First-principles data

Formula	Symmetry	System	Theory	Result
In₂BAs₂Sb	Imm2	-	LDA	heat of formation 0.02 eV atom⁻¹
Ag₂AlInO₄	C2/m	-	r²SCAN	S-wave velocity of the polycrystalline material 2.563 km s⁻¹; θD^el 366.8 K
Co₂AlSi₃	Pn-3m	-	LDA	heat of formation -0.57 eV atom⁻¹
BaMgTeSe	Pm	-	r²SCAN	harmonic average of the effective mass of holes over crystal directions 0.402 mₑ; highest Gamma-point phonon wavenumber of the calculated cell 243.6 cm⁻¹; alloy formation enthalpy from the R3m parent compounds BaMgTe₂ and BaMgSe₂ 25.36 meV atom⁻¹
InBPAs	P3m1	-	HSE	calculated band gap Eg 0.59 eV
HfTiAg	P4/nmm	-	PET-OMAD-S (machine-learned potential)	cell volume per atom 18.2 A^3/atom
FeS	P4/nmm	-	vdW-DF-cx	electronic DOS in a window of about ±0.4 eV centered on the Fermi energy 0.695 states/eV per atom
BaP3	C2/m	+3% biaxial strain in the (100) plane, other dimensions held	r2SCAN50	calculated band gap Eg 3.29 eV
CsRb₂MgBr₅	Immm	ε_biax = -1.5% in the (100) plane	r²SCAN	static k value 6.3
ZnHgSn₂O₆	R3	-	GGA-PBEsol	cell volume per atom 12.0 A^3/atom
NiAl₇	Fm-3m	constrained to the TiAl₇ lattice	r²SCAN	mean nearest-neighbour distance 2.821 Å; average of the 12 shortest interatomic distances from the Ni site 2.821 Å
La₂Zn₃Ge	Pmm2	-	r²SCAN	heat of formation -0.57 eV atom⁻¹